BaSr₂BN₃ (P4/mmm) was studied in r²SCAN, where its strong optical absorption onset E_onset at 10 μm⁻¹ equals 2.367 eV, its 589 nm reflectivity equals 18.48 %, its index of refraction n for 589 nm light equals 2.459, its Im(ñ) at 589 nm equals 0.317, its index of refraction n for 193 nm light equals 2.163 and its Im(ñ) at 193 nm equals 0.786.
Within r²SCAN, Zr₆N₅O (C2/m) is found to have a crystal density of 7.250 g/cm3, an average nearest-neighbor distance ⟨dNN⟩ of 2.251 Å, a cell parameter a of 5.622 Å, a cell parameter along the b axis of 9.748 Å, a unit-cell parameter c of 5.616 Å and a β (conventional cell) of 109.5 °.